Simulation summary

charge-compensated Sc-doped tetragonal HfO2 (P42/nmc) with Sc on 6.25% of cation sites and vacancies on 1.56% of O sites, clamped to the polar phase's (111) plane at +1% biaxial strain, in its own lowest orientation, one quasi-random Hf30Sc2O63 cell | r2SCAN (remark: the same calculation in r2SCAN+rVV10 missed its lab check; the tetragonal cell is distorted, and is tetragonal only on average) | relative energy (polar Pca2_1 film = 0) 42.2 meV per formula unit
monoclinic (P21/c) ZrO2 with Nd on 6.25% of the cation sites and compensating vacancies on 1.56% of the O sites, clamped to the polar phase's (001) plane at 0% biaxial strain, in its own lowest orientation, one quasi-random Zr30Nd2O63 cell | LDA (remark: not checked against measurements) | relative energy (polar Pca2_1 film = 0) -14.6 meV per formula unit
charge-compensated In-doped tetragonal ZrO2 (P42/nmc) with In on 6.25% of cation sites and vacancies on 1.56% of O sites, clamped to the polar phase's (001) plane at 0% biaxial strain, in its own lowest orientation, one quasi-random Zr30In2O63 cell | r2SCAN (remark: the same calculation in r2SCAN+rVV10 missed its lab check) | relative energy (polar Pca2_1 film = 0) 22.1 meV per formula unit
In:HfO2 in the antipolar Pbca phase, 6.25 cation% In, with compensating V_O on 1.56% of O sites, clamped to the polar phase's (111) plane at -2% biaxial strain, in its own lowest orientation, one quasi-random Hf30In2O63 cell | LDA (remark: not checked against measurements) | relative energy (polar Pca2_1 film = 0) -11.4 meV per formula unit
charge-compensated Ga-doped tetragonal Hf0.5Zr0.5O2 (P42/nmc) with Ga on 12.5% of cation sites and vacancies on 3.12% of O sites, clamped to the polar phase's (001) plane at 0% biaxial strain, in its own lowest orientation, one quasi-random Hf14Zr14Ga4O62 cell | HSE06 on r2SCAN+rVV10 geometries (remark: the same calculation in r2SCAN+rVV10 missed its lab check; the tetragonal cell is distorted, and is tetragonal only on average) | relative energy (polar Pca2_1 film = 0) -16.5 meV per formula unit
polar orthorhombic (Pca21) HfO2 with Ti on 6.25% of the cation sites, clamped to the polar phase's (111) plane at -2% biaxial strain, in its own lowest orientation, one quasi-random Hf30Ti2O64 cell | HSE06 on r2SCAN+rVV10 geometries (remark: not checked against measurements) | relative energy (polar Pca2_1 film = 0) -0.7 meV per formula unit
Pca2₁ Hf0.5Zr0.5O2 with 6.25% Lu on cation sites, compensated by vacancies on 1.56% of O sites, clamped to the polar phase's (001) plane at -2% biaxial strain, in its own lowest orientation, one quasi-random Hf15Zr15Lu2O63 cell | PBEsol (remark: not checked against measurements) | relative energy (polar Pca2_1 film = 0) -23.8 meV per formula unit
HfO2:Gd (12.5 cat%) in the monoclinic P21/c phase with compensating V_O on 3.12% of sites, clamped to the polar phase's (111) plane at +2% biaxial strain, in its own lowest orientation, one quasi-random Hf28Gd4O62 cell | HSE06 on r2SCAN+rVV10 geometries (remark: not checked against measurements) | relative energy (polar Pca2_1 film = 0) 18.1 meV per formula unit
antipolar orthorhombic (Pbca) HfO2 with Er on 6.25% of the cation sites and compensating vacancies on 1.56% of the O sites, clamped to the polar phase's (001) plane at +2% biaxial strain, in its own lowest orientation, one quasi-random Hf30Er2O63 cell | HSE06 on r2SCAN+rVV10 geometries (remark: not checked against measurements) | relative energy (polar Pca2_1 film = 0) -13.2 meV per formula unit
HfO2:La (6.25 cat%) in the monoclinic P21/c phase with compensating V_O on 1.56% of sites, clamped to the polar phase's (111) plane at +3% biaxial strain, in its own lowest orientation, one quasi-random Hf30La2O63 cell | LDA (remark: not checked against measurements) | relative energy (polar Pca2_1 film = 0) -40.2 meV per formula unit
monoclinic (P21/c) HfO2 with uncompensated vacancies on 3.12% of the O sites, clamped to the polar phase's (001) plane at +2% biaxial strain, in its own lowest orientation, Hf32O62 cell | PBEsol (remark: not checked against measurements) | relative energy (polar Pca2_1 film = 0) -81.6 meV per formula unit
charge-compensated Ba-doped tetragonal Hf0.5Zr0.5O2 (P42/nmc) with Ba on 3.12% of cation sites and vacancies on 1.56% of O sites, clamped to the polar phase's (001) plane at 0% biaxial strain, in its own lowest orientation, one quasi-random Zr16Hf15BaO63 cell | PBEsol (remark: the same calculation in r2SCAN+rVV10 missed its lab check; the tetragonal cell is distorted, and is tetragonal only on average) | relative energy (polar Pca2_1 film = 0) 52.9 meV per formula unit